Formula & Symmetry & System & Method & Remark & Result \\
\hline
Ba3Ir4In4 & I-42m & neutral In-on-Ir antisite, 33-atom cell & r2SCAN & - & near-Fermi-level density of states (DOS, window half-width ≈ 0.4 eV) 0.612 states/eV per atom \\
rhombohedral Sr2PtPd3 & R-3m & neutral vacancy on the palladium sublattice, periodic cell with 24 atoms & HSE06 & - & near-Fermi-level density of states (DOS, window half-width ≈ 0.4 eV) 0.275 states/eV per atom \\
ikunolite (Bi4S3) & - & - & r2SCAN+D3(BJ)-ATM & - & near-Fermi-level density of states (DOS, window half-width ≈ 0.4 eV) 0.172 states/eV per atom \\
monoclinic Fe3RhSb8 & P2/m & neutral vacancy on the iron sublattice (site 1 of 2), periodic cell with 24 atoms & PBEsol & - & near-Fermi-level density of states (DOS, window half-width ≈ 0.4 eV) 0.572 states/eV per atom; spin polarization P close to the Fermi level 1.72 %; net spin magnetisation per cell 1.376 Bohr magnetons; highest spin magnetic moment among all atomic sites 0.563 Bohr magnetons \\
B2 FeAl & - & cadmium substituting for aluminum, on 1 of 16 sublattice sites & r2SCAN+rVV10 & doubtful: the cells may be in different spin or electronic states, so their differences needn't come from the stated change & near-Fermi-level density of states (DOS, window half-width ≈ 0.4 eV) 0.917 states/eV per atom; spin polarization P close to the Fermi level -62.68 %; net spin magnetisation per cell 34.13 Bohr magnetons; highest spin magnetic moment among all atomic sites 2.576 Bohr magnetons \\
trigonal Sc6Sn2O & P-3m1 & neutral tin-on-scandium antisite, periodic cell with 27 atoms & r2SCAN & - & near-Fermi-level density of states (DOS, window half-width ≈ 0.4 eV) 0.948 states/eV per atom \\
monoclinic Ag2AlTe3 & Cc & antimony substituting for tellurium (site 3 of 3), on 1 of 18 sublattice sites & HSE06 & doubtful: the cells may differ in a second way, such as a distortion that only some of them made, so their differences needn't come from the stated change & near-Fermi-level density of states (DOS, window half-width ≈ 0.4 eV) 0.241 states/eV per atom \\
hexagonal Ta2CN & P-6m2 & - & vdW-DF-cx & - & near-Fermi-level density of states (DOS, window half-width ≈ 0.4 eV) 0.506 states/eV per atom \\
trigonal ZrOsAs & P31m & antimony substituting for arsenic (next to 6 Os and 3 Zr), on 1 of 9 sublattice sites & LDA & doubtful: the cells may differ in a second way, such as a distortion that only some of them made, so their differences needn't come from the stated change & near-Fermi-level density of states (DOS, window half-width ≈ 0.4 eV) 0.464 states/eV per atom \\
cubic ZrMoZn4 & F-43m & neutral zinc-on-zirconium antisite, periodic cell with 24 atoms & HSE06 & - & near-Fermi-level density of states (DOS, window half-width ≈ 0.4 eV) 0.493 states/eV per atom \\
ZrAu & P4/nmm & - & PBEsol & - & near-Fermi-level density of states (DOS, window half-width ≈ 0.4 eV) 0.543 states/eV per atom \\
cubic RhPd3 & Pm-3m & - & LDA (VWN) & - & near-Fermi-level density of states (DOS, window half-width ≈ 0.4 eV) 1.690 states/eV per atom \\
tetragonal Ca2PtPd3Al4 & P-4m2 & neutral interstitial carbon, periodic cell with 30 atoms & optPBE-vdW & - & near-Fermi-level density of states (DOS, window half-width ≈ 0.4 eV) 0.451 states/eV per atom \\
NbRuCo4 & F-43m & Ir substituting for Co, 1 in 16 & N12 & - & near-Fermi-level density of states (DOS, window half-width ≈ 0.4 eV) 1.482 states/eV per atom; spin polarization P close to the Fermi level -39.05 %; net spin magnetisation per cell 21.58 Bohr magnetons; highest spin magnetic moment among all atomic sites 1.353 Bohr magnetons \\
gamma-Ti3O5 & C2/c & Ru substituting for Ti (site 2 of 2), 1 in 12 & HSE06 & doubtful: the cell isn't fully relaxed & near-Fermi-level density of states (DOS, window half-width ≈ 0.4 eV) 0.005 states/eV per atom; net spin magnetisation per cell 6 Bohr magnetons; highest spin magnetic moment among all atomic sites 0.719 Bohr magnetons \\
NiB & Cmcm & C substituting for B, 25% C & LDA & - & near-Fermi-level density of states (DOS, window half-width ≈ 0.4 eV) 0.434 states/eV per atom \\
orthorhombic In3BiTe4 & Pmmn & - & HISS & - & near-Fermi-level density of states (DOS, window half-width ≈ 0.4 eV) 0.397 states/eV per atom \\
cubic MnRhCoGe & F-43m & palladium substituting for rhodium, on 1 of 8 sublattice sites & PBEsol & - & near-Fermi-level density of states (DOS, window half-width ≈ 0.4 eV) 0.443 states/eV per atom; spin polarization P close to the Fermi level 18.80 %; net spin magnetisation per cell 40.81 Bohr magnetons; highest spin magnetic moment among all atomic sites 3.401 Bohr magnetons \\
trigonal Hf3S5Te & P3m1 & bismuth substituting for tellurium, on 1 of 4 sublattice sites & HISS & doubtful & near-Fermi-level density of states (DOS, window half-width ≈ 0.4 eV) 0.168 states/eV per atom \\
monoclinic Sr2Cu7AgAs4 & C2/m & dopants close together & HSE06 & - & near-Fermi-level density of states (DOS, window half-width ≈ 0.4 eV) 0.152 states/eV per atom \\
Ta3Rh & Pm-3n & - & r2SCAN & - & near-Fermi-level density of states (DOS, window half-width ≈ 0.4 eV) 0.597 states/eV per atom \\
Ti3PtC2 & P63/mmc & neutral Ti vacancy (6-fold site), 48-atom cell & HSE06 & - & near-Fermi-level density of states (DOS, window half-width ≈ 0.4 eV) 0.411 states/eV per atom \\
tetragonal YC2 & - & selenium substituting for carbon, on 1 of 16 sublattice sites & r2SCAN & - & near-Fermi-level density of states (DOS, window half-width ≈ 0.4 eV) 0.235 states/eV per atom \\
C54-TiSi2 & - & lithium substituting for titanium, 12.5% Li doping & r2SCAN-L & - & near-Fermi-level density of states (DOS, window half-width ≈ 0.4 eV) 0.390 states/eV per atom \\
rhombohedral BaRhCu2 & R3m & - & HSE06 & - & near-Fermi-level density of states (DOS, window half-width ≈ 0.4 eV) 0.390 states/eV per atom \\
orthorhombic WTi2IrO8 & Cmm2 & - & PBEsol+U & - & near-Fermi-level density of states (DOS, window half-width ≈ 0.4 eV) 0.198 states/eV per atom \\
Zr2TiNb2N5 & I4mm & O substituting for N (next to 2 Nb and 4 Zr), 1 in 25 & r2SCAN & - & near-Fermi-level density of states (DOS, window half-width ≈ 0.4 eV) 0.326 states/eV per atom \\
HfScAl3 & C2 & - & r2SCAN & - & near-Fermi-level density of states (DOS, window half-width ≈ 0.4 eV) 0.609 states/eV per atom \\
rock-salt InAs & Fm-3m & Si substituting for In, 6.25% Si & MS-B86bl & doubtful: the k-mesh, or the interpolation on it, may be too coarse & near-Fermi-level density of states (DOS, window half-width ≈ 0.4 eV) 0.506 states/eV per atom \\
cubic LaScZn4 & F-43m & - & LDA & - & near-Fermi-level density of states (DOS, window half-width ≈ 0.4 eV) 0.759 states/eV per atom \\
monoclinic La3Cu4Zn7 & C2/m & neutral vacancy on the copper sublattice (9-fold site), periodic cell with 28 atoms & r2SCAN & - & near-Fermi-level density of states (DOS, window half-width ≈ 0.4 eV) 0.559 states/eV per atom \\
orthorhombic SrCaCuGe2Si & Fmmm & - & r2SCAN+D3(BJ) & - & near-Fermi-level density of states (DOS, window half-width ≈ 0.4 eV) 0.207 states/eV per atom \\